Computed values

Task: estimate the HSE06@PBE result for Ba2Hf2N3H3 (No. 115).
Answer: computed smallest direct gap 2.970 eV

Q: What does PBEsol give for vacancy-ordered double perovskite K2TiCl6?
A: The static dielectric constant ε_0 is 10.8.